Simulation summary

PET-MAD (a learned potential) run on B hopping along Si²⁺-O-Si³⁺ at a Si(001)/SiO2 interface, model B (across 19: Si-O-Si 148°) at +1.5% strain finished: reaction energy of the hop = 0.720 eV
HSE06 (VASP, on relaxed structures, force limit: 0.015) run on Si diffusion at the SiO₂/Si(001) interface via the O–Si⁴⁺–O path (model A, hop around site 16, ∠Si–O–Si = 140° and 162°) finished: reaction energy of the hop = 1.15 eV
HSE06 run on phosphorus diffusion via Si⁰–Si²⁺–O in Si(111)/SiO₂ interface model A (entry 8, d(Si–Si) = 2.41 Å, ∠Si–O–Si = 130°) finished: reaction energy of the hop = 1.15 eV
HSE06 (VASP, on relaxed structures, arrangements: 3) run on As hopping along Si³⁺-O-Si⁴⁺ in amorphous SiO2 with an oxygen vacancy (across 4: Si-O-Si 119°) with charge +1 finished: reaction energy of the hop = 0.870 eV
HSE06 (CP2K, on a learned potential's structure) run on Se migration along Si⁴⁺–O–Al (Al substituting for Si⁴⁺) in amorphous SiO₂ under -2.1% strain in charge state -1 (model B, across site 1, Si–O–Si angle 114°) finished: reaction energy of the hop = -0.690 eV
HSE06 (CP2K, on relaxed structures, arrangements: 3) run on C hop via O-Si⁴⁺-O (Si(110)/SiO₂ interface, model A, around site 8, ∠Si-O-Si 129°/153°, strain +4.0%) finished: reaction energy of the hop = -0.230 eV
HSE06 (VASP, on relaxed structures, arrangements: 8, force limit: 0.025, mesh: 1) run on Al migrating via a 137° Si⁴⁺-O-Si⁴⁺ linkage (across linkage 27) in model B of the amorphous SiO₂ network finished: reaction energy of the hop = -0.01 eV
HSE06 (VASP, on relaxed structures, arrangements: 3, cutoff ev: 600, fock grid: Normal, force limit: 0.02, mesh: 3) run on H migration in the +1 charge state along the Si⁰–Si²⁺–O path at the Si(001)/SiO₂ interface under +1.0% strain (model A, entry 30, Si–Si distance 2.39 Å, Si–O–Si angle 141°) finished: reaction energy of the hop = 0.140 eV
PET-MAD (a learned potential, repeats: 2x2x1) run on Si(001)/SiO₂ interface structure B with Te migrating from O via Si⁴⁺ to the AlH group substituted for O (around site 30, Si-O-Si bridge angles 153° and 157°) finished: reaction energy of the hop = -2.44 eV
r2SCAN (CP2K, on a learned potential's structure, repeats: 2x2x1) run on O migration along the Si⁰–Si²⁺–O path at the Si(001)/SiO₂ interface under +3.0% strain (model A, entry 30, Si–Si bond length 2.39 Å, Si–O–Si angle 141°) finished: reaction energy of the hop = 4.92 eV
HSE06 (CP2K, on a learned potential's structure) run on Si jump along the B–Si(III)–O linkage at the Si(001)–SiO₂ interface (B on the Si(0) site, model A, entry no. 25, Si–Si distance of 2.34 Å, Si–O–Si angle of 140°) finished: reaction energy of the hop = -0.810 eV, hopping barrier = 0.89 eV
HSE06 (VASP, on a learned potential's structure, cutoff ev: 600, fock grid: Normal, mesh: 3, spin orbit: False) run on selenium migrating along Si⁰-Si²⁺-O (entry 21, with 2.35 Å Si-Si bond and 142° Si-O-Si angle) at the model B interface between (001) silicon and SiO₂ at a strain of -1.5% finished: reaction energy of the hop = 2.73 eV
HSE06 run on (NH)_O→Si⁴⁺→O hop of Si at the Si(001)–SiO₂ interface (model A, around no. 28, θ(Si–O–Si) = 148°, 148°) finished: reaction energy of the hop = -0.560 eV, hopping barrier = 0.72 eV
HSE06 run on Sb migration along Si³⁺–O–Si⁴⁺ in model C of the Si(110)/SiO₂ interface (across site 5, Si–O–Si bond angle 132°) finished: reaction energy of the hop = 0.140 eV
PET-MAD (a learned potential) run on Si(001)/SiO₂ interfacial Pb hop (path Si(0)-Ge-O, Si(3+) replaced by Ge, model A, entry #2, Si-Si 2.33 Å, Si-O-Si 124 deg, strain +2.5%) finished: reaction energy of the hop = -1.71 eV
PET-MAD (a learned potential) run on C hopping along O-Hf(for Si⁴⁺)-NH(for O) at a Si(110)/SiO2 interface, model A (around 11: Si-O-Si 131° and 134°) finished: reaction energy of the hop = -1.57 eV
HSE06 (VASP, on a learned potential's structure, spin orbit: False) run on germanium jump along Si(IV)-S-Si(IV) in -3.9%-strained amorphous SiO₂ (model B, across bridge 9, a 129° Si-O-Si bridge with O replaced by S) finished: reaction energy of the hop = -0.470 eV
HSE06 (VASP, on a learned potential's structure, spin orbit: False) run on Sn hop across Si-O-Si unit no. 9 (129°), along Si(IV)-S-Si(IV) formed by S-for-O substitution, in SiO₂ glass (model B, strain -3.9%, total charge +1) finished: reaction energy of the hop = 0.840 eV
HSE06 (VASP, on relaxed structures, cutoff ev: 600, fock grid: Normal, force limit: 0.015, mesh: 3) run on Pt migration along the O-Si⁴⁺-O pathway at the Si(110)/SiO₂ interface under -0.1% strain (model G, around site 18, Si-O-Si angles 137° and 153°) finished: reaction energy of the hop = 1.48 eV
HSE06 (CP2K, on relaxed structures, auxiliary basis: admm-tzp, mesh: 1) run on P hopping along O-Si⁴⁺-CH2(for O) at a Si(111)/SiO2 interface, model A (around 36: Si-O-Si 159° and 132°) finished: reaction energy of the hop = 0.02 eV
r2SCAN (VASP, relaxed, arrangements: 3, force limit: 0.02, mesh: 4, spin orbit: False) run on gallium diffusion via Si⁰–Si²⁺–O in Si(001)/SiO₂ interface model A (entry 32, d(Si–Si) = 2.36 Å, ∠Si–O–Si = 142°) finished: reaction energy of the hop = -1.59 eV
HSE06 (VASP, on relaxed structures, arrangements: 3) run on elementary diffusion step of polonium along an O-Si⁴⁺-O linkage in amorphous SiO₂ (structure C, around site 38, Si-O-Si bridging angles 127° and 138°) finished: reaction energy of the hop = -2.14 eV
r2SCAN (VASP, relaxed, arrangements: 8, force limit: 0.015) run on S migration along Si⁴⁺–O–Al (Al substituting for Si⁴⁺) in amorphous SiO₂ under -2.1% strain in charge state -1 (model B, across site 1, Si–O–Si angle 114°) finished: reaction energy of the hop = -0.290 eV
HSE06 run on O jump around site 63 (∠Si–O–Si = 127° and 147°) along O–V–CH₂ (V substituting for Si⁴⁺ and CH₂ for O) in amorphous SiO₂ with one oxygen vacancy finished: reaction energy of the hop = -3.64 eV, hopping barrier = 0.18 eV
r2SCAN (CP2K, relaxed, basis: TZVP, force limit: 0.025) run on Si migration along the Si³⁺–Ge–Si⁴⁺ path (Ge replacing O) at the Si(001)/SiO₂ interface (model A, across-type path 2, Si–O–Si angle 124°) finished: reaction energy of the hop = 0.190 eV
HSE06 (CP2K, on a learned potential's structure) run on germanium diffusion via Si¹⁺–Si¹⁺–O in model D of the Si(110)/SiO₂ interface (entry 15: Si–Si bond length 2.33 Å, Si–O–Si bond angle 128°) finished: reaction energy of the hop = 0.840 eV
r2SCAN (VASP, relaxed, arrangements: 3, mesh: 4, spin orbit: False) run on B hop along Si(0)-Ge-O at a strain of -5.0% (Ge in place of Si(II), Si(001)/SiO₂ interface, model A, entry #32, r(Si-Si) = 2.36 Å, θ(Si-O-Si) = 142°) finished: reaction energy of the hop = -0.640 eV
HSE06 (VASP, on a learned potential's structure) run on Si hopping along Si⁴⁺-S(for O)-Si⁴⁺ in amorphous SiO2, model B (across 9: Si-O-Si 129°) at -3.9% strain finished: reaction energy of the hop = -0.250 eV
HSE06 (VASP, on a learned potential's structure, mesh: 2) run on B hopping along Si⁰-Si³⁺-S(for O) at a Si(110)/SiO2 interface, model A (entry 1: Si-Si 2.33 Å, Si-O-Si 125°) at -3.0% strain with charge +1 finished: reaction energy of the hop = 0.02 eV
r2SCAN (CP2K, relaxed, arrangements: 3) run on Li hopping along O-Si⁴⁺-O at a Si(001)/SiO2 interface, model B (around 22: Si-O-Si 150° and 152°) with charge +1 finished: reaction energy of the hop = -0.540 eV
HSE06 run on S hopping along Si⁰-Si²⁺-O at a Si(001)/SiO2 interface, model A (entry 30: Si-Si 2.39 Å, Si-O-Si 141°) finished: reaction energy of the hop = 1.54 eV
HSE06 (VASP, on relaxed structures, hybrid on mesh: True) run on germanium atom migrating via Si⁰–C–O, where carbon replaces Si²⁺, in model B of the +4.0%-strained Si(001)–SiO₂ interface (entry no. 12, Si–Si distance 2.34 Å, Si–O–Si angle 138°) finished: reaction energy of the hop = -2.91 eV